First-principles data

[DFT-r2SCAN] Hf3SnPb2O9 [Cmmm]: volume = 13.9 Å³/atom